Calculated properties

We ran r2SCAN meta-GGA on Ti<sub>2</sub>CuAl [#47] (under an applied pressure of 16 GPa) and found that its volume is 13.5 Å³ per atom.
When BaBiNaO6Ti [F-43m] (+0.5% biaxial strain in the (001) plane) is calculated with BLYP (remark: doubtful), the hole mass (harmonic mean over directions) is 1.390 m_e.
When MoVSeTe<sub>3</sub> [#156] is calculated with SevenNet-l3i5 (machine-learned potential) (remark: doubtful: it includes the strain energy of another functional's geometry), the energy of formation is -0.40 eV per atom.
When Zr4N3O [Cmmm] is calculated with r2SCAN+rVV10, the density of states within about 0.2 eV of the Fermi level is 0.347 states/eV per atom.
We ran revTPSS on ordered Sn<sub>0.5</sub>Ge<sub>0.5</sub> [#12] (under biaxial strain of -3.6% in the (010) plane) (remark: doubtful) and found that its mean Fermi velocity is 9.596 10⁵ m/s.
Experimentally, NpNi2 (Fd-3m) has a saturation moment per atom of 0.4 μB. When NpNi<sub>2</sub> [#227] is calculated with HSE06 hybrid DFT, the net moment is 1.34 μB per atom.
When LuCu<sub>2</sub>Si [#63] (under biaxial strain of +1% in the (100) plane) is calculated with TM, the calculated band gap is 0.00 eV.
When Bi<sub>2</sub>InSbTe<sub>6</sub> [#6] is calculated with r2SCAN0, the calculated smallest direct gap is 1.715 eV.
We ran AM05 on NiAu2 [Cmmm] and found that its density of states within about 0.2 eV of the Fermi level is 1.208 states/eV per atom.
When W<sub>2</sub>TiMoTe<sub>8</sub> [#25] is calculated with DFT-LDA (remark: doubtful: it includes the strain energy of another functional's geometry), the energy of formation is -0.17 eV per atom.
When Sc<sub>2</sub>CoGaGe [#12] (in the unit cell of Sc<sub>2</sub>CoSiGe) is calculated with PBEsol+DMFT, the calculated band gap is 0.00 eV.
We ran vdW-DF-cx on pentlandite-type Co<sub>9</sub>Se<sub>8</sub> and found that its density of states within about 0.4 eV of the Fermi level is 0.568 states/eV per atom.
We ran DFT (PBEsol) on Rb2K2Zn2SiGe [Cm] (Cm order with 67% unlike pairs) and found that its energy of formation is -0.05 eV per atom.
When BaVAs<sub>2</sub>O<sub>8</sub> [#12] (under biaxial strain of +1% in the (001) plane) is calculated with DFT (PBEsol), the density of states within about 0.4 eV of the Fermi level is 0.223 states/eV per atom, the spin polarisation near the Fermi level is 95.76 %, the largest spin moment on one atom is 0.746 μB, the energy relative to the unstrained cell is 1.161 meV/atom and the mean in-plane stress, positive in tension is 1.446 GPa.
When AgBC<sub>4</sub>N<sub>4</sub> [#215] (under an applied pressure of 1.5 GPa) is calculated with GLLB-SC, the calculated band gap is 7.28 eV.
We ran DFT (PBEsol) on Zr<sub>3</sub>Nb<sub>3</sub>Ir<sub>2</sub> [#25] and found that its elastic Debye temperature is 317.8 K.